Calculated properties

LiGe2 [R-3m, rhombohedral]; r2SCAN-L; calculated electronic band gap 0.00 eV